Calculated properties

With PET-OMat-S+D3(BJ) (machine-learned potential), we obtain for Zn4SnTe4Se in Cm (remark: without LO-TO splitting) a highest phonon wavenumber at q = 0 (without LO–TO splitting) of 220 cm^-1.
Calculations on YGa6As7 in R3m, No. 160 with DFT-r2SCAN yield an average electron effective mass of 0.07 m_0.
With DFT-PBEsol, we obtain for As3Al2N3P2 in Cm, No. 8 a formation energy of -0.08 eV per atom.
Calculations on Y2C3N6 in C2/m, No. 12 (+2.4% biaxial strain in the (001) plane) with SCAN (remark: doubtful) yield a hole eff. mass (directional harmonic avg.) of 1.578 m_0.